Computed values

[DFT (LDA)] cubic rocksalt (B1) AlN with calcium and tantalum substituting 33.3% and 16.7% of the cations, respectively, fully relaxed Al₂₄Ca₁₆Ta₈N₄₈ supercell, one special quasi-random structure (remark: not checked against measurements): lattice constant a = 4.424 Å
[LDA on r²SCAN+rVV10 geometries] brookite TiO₂(010) (Pbca, free-standing slab, 5 cation layers), Miller indices referred to a 9.2 × 5.4 × 5.1 Å cell, clean surface (remark: not checked against measurements): surface energy (mean of both faces) = 1.2 J/m², magnitude of the difference between its faces' vacuum levels = 0.00 eV
[hybrid DFT (HSE06)] quartz (SiO₂) (P3₂21), Mg_{Si}, total spin moment of 1 μB in the -1 charge state and 0 μB in the -2 charge state (remark: such barriers missed their lab check, and real ones can be far lower): classical capture barrier from the configuration-coordinate curves (electron capture at charge -1) = 1.85 eV
[r²SCAN on r²SCAN+rVV10 geometries] Ru(0001) slab with H adatoms in threefold fcc sites at full monolayer coverage, C atom (in C4HF6; bonded to 3 F and C) of reacted hexafluorobutadiene (turned into C4HF6 (with H from the slab, on Ru)), surface coverage 0.99 nm⁻² (remark: other products may be lower): Bader charge of C (ground state) = 1.81 e, Bader charge of C (with the core hole, counting its charge) = 0.83 e, adsorbate's gain of Bader electrons with the core hole (which overstates the charge transfer) = 0.50
[scalar-relativistic Hartree-Fock] pair of neutral Xe and Ta atoms in vacuum, head-on impact, CM-frame energies, lowest electronic state obtained (remark: not checked against measurements): distance of closest approach (at 300 eV) = 1.019 Å, distance of closest approach (at 1000 eV) = 0.753 Å, distance of closest approach (at 3000 eV) = 0.554 Å
[ωB97M-V/SMD//B3LYP-D4] Ge(SiH₃)₂F-H + CH3CO3H reaction in water (Ge-H bond oxidation, SiGe cluster model), 1 M etchant, +3 explicit H2O, multi-step oxidation (remark: this method missed its lab check): electronic energy of the reactant complex relative to the separated reactants = -37.5 kJ/mol, electronic energy of the intermediate relative to the separated reactants (adduct) = -44.8 kJ/mol, electronic energy of the product complex relative to the separated reactants = -431.5 kJ/mol
[r²SCAN+rVV10] zinc blende AlN with Mg on 12.5% of the cation sites and Zr on 12.5% of the cation sites, stress-free, one quasi-random Al36Mg6Zr6N48 cell: effective coordination number of Al = 4.0, mean bond length of Al = 1.903 Å, effective coordination number of Zr = 4.0, mean bond length of Zr = 2.052 Å, effective coordination number of Mg = 4.0, mean bond length of Mg = 2.058 Å
[DFT (r2SCAN)] H at the Σ5 (310)[001] symmetric tilt grain boundary in bcc Mo, interstitial, 6.37 solute atoms per nm²: shortest H-Mo distance = 1.97 Å, Bader charge of the H solute = -0.44 e, expansion normal to the boundary, relative to the clean one = 0.06 Å
[ωB97M(2)//PBE0-D3(BJ)] gas-phase reaction Al(EtCp)I2 → AlHI2 + cyclo[C(CHCH3)CHCHCHCH] (remark: not checked against measurements): reaction enthalpy at 298 K = 193.8 kJ/mol
[DFT (r2SCAN)] a-InGaO (In:Ga = 1:5), Ga atom (bonded to 5 O; 3.24 Å from the defect) at interstitial H (charge -1; as H on metal; nearest metals Ga at 1.6 Å, Ga at 2.6 Å, Ga at 3.1 Å, Ga at 3.2 Å and Ga at 3.3 Å) (remark: not checked against measurements; a learned potential made the glass; usually not the lowest form at this charge; without the cell's charged background, about 0.2 eV higher per unit of positive charge; with the core hole its sign may differ): initial-state Ga 1s binding-energy shift (relative to its element's mean in the defect-free film) = 0.03 eV, initial-state Ga 1s binding-energy shift (relative to the same atom without the defect) = -0.06 eV
[LAK] interstitial H in the stack Mo(110)/amorphous Al₂O₃/Mo(110), with 6.2 additional O/nm², 5.0 Å off the electrode's outermost plane at interface 1, located in a-Al₂O₃, 8.9×10¹³ per cm² (remark: one site in one model): number of Bader electrons that the electrode gains from the defect = 0.24, Bader charge of the H atom = 0.61 e
[LDA on r²SCAN+rVV10 geometries] a free-standing (-111) film of 3 cation layers cut from monoclinic (P21/c) HfO2, with 4 H2O taken up on each face per 44 Å² cell (remark: not checked against measurements): energy relative to the bulk monoclinic (P21/c) phase and free H2O at 0 K = -380.8 meV per cation
[transition-state theory on r²SCAN+rVV10 (no better than guessing on published processes)] model Cu native oxide (Cu₂O(100), [μ-OH] = 5.6 nm⁻²) vs. a-SiO₂ ([OH] = 4.1 nm⁻²), initial uptake of Mo(CO)6 with no inhibitor, p_precursor = 10 Pa (remark: this method missed its lab check on sticking probabilities; first steps on ideal surfaces, not a film's selectivity; one patch of a glass that a learned potential made; the slab has a lower form; this approach missed its lab check on selectivity): log10 of the uptake rate on oxidised Cu over that on SiO2 (150 °C) = 0.2, log10 of the uptake rate on oxidised Cu over that on SiO2 (250 °C) = 0.1, log10 of the uptake rate on oxidised Cu over that on SiO2 (350 °C) = 0.0
[r²SCAN+rVV10] rutile TiO2 with 1 Al for Ti and 1 F for O in 8 formula units, lowest arrangement found, (101) film clamped to the lattice of SnO2, space group P1, the ideal rutile cell's axes (remark: not checked against measurements; for one orientation of the dopants; undoped rutile TiO2 comes out much too soft; includes local shifts around the defects): mean polar displacement of Ti along a = 0.099 Å, mean polar displacement of Ti along b = 0.012 Å, mean polar displacement of Ti along c = 0.095 Å
[rev-vdW-DF2] Ta(NH₂)F₃* → Ta(HF)(NH)F₂* on the N-terminated ε-TaN(101̄1) surface: N-H distance in the transition state (breaking bond) = 2.10 Å, F-H distance in the transition state (forming bond) = 0.95 Å, magnitude of the transition state's imaginary frequency (rigid slab) = 80 cm-1, net Bader charge on the adsorbate in the transition state = -0.37 e, zero-point correction to the forward barrier = -0.13 eV
[r²SCAN with semicore states] melt-quenched amorphous InGaZnO₄ (quench rate 3 K/ps), O atom (bonded to 1 In, 2 Ga and 1 Zn at 1.84 to 2.26 Å), defect-free quenched configuration #7 (remark: such values missed their lab check; a learned potential made the glass): quadrupole coupling C_Q of ¹⁷O = 2.06 MHz
[optB88-vdW//rev-vdW-DF2] MeCpH adsorbed on Rh(211), MeCpH: 1-methylcyclopentadiene (remark: the same calculation in rev-vdW-DF2 missed its lab check): adsorption energy (negative if bound) = -2.83 eV, formation energy (against CH4(g) and H2(g)) = 3.62 eV
[DFT (r2SCAN)] zinc-blende GaAs, P_{Ga}, global-minimum configuration found for each charge state: relaxation volume (charge +2, Fermi level at the valence band top) = 1.7 Å³, relaxation volume (charge +2, Fermi level at the conduction band bottom) = 37.1 Å³, slope of the formation energy with tensile biaxial strain in the (001) plane (charge +2, Fermi level at the valence band top) = -9 meV/%, slope of the formation energy with tensile strain under uniaxial stress along [110] (charge +2, Fermi level at the valence band top) = -4 meV/%
[HSE06 (relaxed in HSE06)] O-site Cl dopant in amorphous InGaZnO (In/Ga/Zn = 3/1/1), Fermi level at the conduction band edge, reference states ½Cl₂ and ½O₂, oxygen site with original nearest neighbors Ga (1.87 Å) and In (2.18, 2.25, 2.30 Å) (remark: a learned potential made the glass; not checked against measurements; one site in one model): formation energy (charge +1) = 2.61 eV
[DFT (LDA)] Zr:HfO₂, tetragonal P42/nmc, 75% cation-site substitution, dopants ordered into adjacent cation planes in turn perpendicular to the polar-phase c axis, fully relaxed Zr₂₄Hf₈O₆₄ supercell: shortest edge of the pseudocubic cell = 5.024 Å, middle edge of the pseudocubic cell = 5.025 Å, longest edge of the pseudocubic cell = 5.109 Å
[B2GP-PLYP-D3(BJ)//ωB97X-D3(BJ)] F-loss channel forming SiHI⁻ in DEA to gaseous SiHFI (remark: not checked against measurements): thermochemical threshold energy at 0 K = 3.62 eV
[r²SCAN+rVV10//rev-vdW-DF2] reaction Si2* → 2 Si* on Ru/Si-terminated CsCl-type RuSi(110) (remark: not checked against measurements): reaction energy (each species adsorbed separately) = 0.46 eV
[hybrid DFT (HSE06)] 2H-MoSe₂, La_{Mo} (remark: the carriers may be the host's own; not converged with the cell's size; less sure for a partly filled d or f shell; not checked against measurements): transition level above valence band (0/-1) = 0.40 eV, transition level below conduction band (0/-1) = 1.01 eV
[r²SCAN+rVV10] clean (0001)-oriented α-Al₂O₃ slab, etch step *AlF + HF(g) → *AlF-F + H (on 1 O) (HF splitting its H-F bond; once the site has reacted with 1 HF), surface area of 1.37 nm² per cell: zero-point correction to the activation barrier (from the adsorbed state) = -0.04 eV, zero-point correction to the transition-state energy (relative to the separated reactants) = 0.04 eV, zero-point correction to the adsorption energy before reaction = 0.09 eV, zero-point correction to the reaction energy (from the separated reactants to the product) = 0.10 eV
[hybrid DFT (HSE06)] Ni adatom defect on a suspended 1T-HfSe₂ monolayer (remark: such sites, shapes and spins missed their lab check): net spin moment (charge +2) = 2 μB, distance from the Ni atom to its nearest neighbour, Se (charge +2) = 2.35 Å, height of the Ni atom above the sheet's outer atomic plane (charge +2) = 0.99 Å, Bader charge of the Ni atom (charge +2) = 0.73 e, net spin moment (charge +1) = 1 μB, distance from the Ni atom to its nearest neighbour, Se (charge +1) = 2.32 Å
[rev-vdW-DF2] surface reaction CH₂CCH₂(ads) → CH₂CCH(ads) + H(ads) on the Mo/N-terminated (001) plane of β-Mo₂N (remark: this method missed its lab check): activation barrier from the adsorbed reactant = 0.53 eV, energy of the transition state relative to the gas-phase reactant = -2.46 eV
[LAK on r²SCAN geometries] amorphous Ga-Zn oxide (Ga:Zn = 1:2), Ga atom (bonded to 5 O; 3.84 Å from the defect) at interstitial H (charge +1; as a hydroxyl; nearest metals Ga at 2.4 Å, Zn at 2.5 Å, Zn at 2.5 Å, Zn at 2.6 Å and Zn at 2.8 Å) (remark: such values missed their lab check; a learned potential made the glass; includes a lasting rearrangement of the glass; the sign means little, as η is near 1): quadrupole coupling C_Q of ⁷¹Ga = 27.2 MHz
[HSE06 on r²SCAN geometries] amorphous oxide with a metal composition of In:Ga:Zn = 1:3:2, O atom (bonded to 2 Ga and 2 Zn; 2.77 Å from the defect) at an O vacancy holding one H (charge +1; as H on metal; the missing O was bonded to 1 In, 1 Ga and 1 Zn; nearest metals Zn at 1.7 Å, Ga at 2.0 Å, In at 2.6 Å, Ga at 3.1 Å and Ga at 3.2 Å) (remark: such values missed their lab check; a learned potential made the glass): quadrupole coupling C_Q of ¹⁷O = -2.09 MHz
[LAK on r²SCAN geometries] amorphous oxide with a metal composition of In:Ga:Zn = 5:1:6, O atom (neighbours Ga at 1.86 Å (which has 4 O), In at 2.12 Å (5 O), In at 2.28 Å (6 O), In at 2.47 Å (5 O); 2.33 Å from the defect) at interstitial H (charge -1; as H on metal; nearest metals In at 1.9 Å, Zn at 1.9 Å, Zn at 2.4 Å, In at 2.5 Å and Ga at 3.2 Å) (remark: such values missed their lab check; a learned potential made the glass; usually not the lowest form at this charge): quadrupole coupling C_Q of ¹⁷O = 4.45 MHz, field-gradient asymmetry η = 0.29
[B2GP-PLYP-D3(BJ)//ωB97X-D3(BJ)] gaseous Ru(CO)(PH3), name: carbonyl(phosphine)ruthenium (remark: a ground state's spin is unsure): electronic energy of the singlet relative to the triplet = -0.29 eV
[HSE06-D3(BJ)//r²SCAN+rVV10] β-ZrF₄(100) with one additional formula unit of ZrF₄, reaction Zr* + 4 F* + 2 Hhfac(g) → ZrF2(hfac)2(g) + 2 HF(g) at the added Zr atom (originally bonded to 6 F), surface area of 1.54 nm² per cell (remark: r2SCAN+rVV10 missed its lab check on which materials etch): overall reaction energy per atom removed = 1.29 eV
[r²SCAN+rVV10//rev-vdW-DF2] dissociation of Ru(CH₃CH(CH₂)CH₃)Cl(CO)₃* into Ru(CH₃C(CH₂)CH₃)Cl(CO)₃* and H* on Al-terminated RuAl(100) (remark: the same calculation in rev-vdW-DF2 missed its lab check; the barrier may be too low, as DFT didn't follow the whole path; a much lower path may exist; no saddle was found on the path): energy of the proposed path's top above the adsorbed reactant = 1.32 eV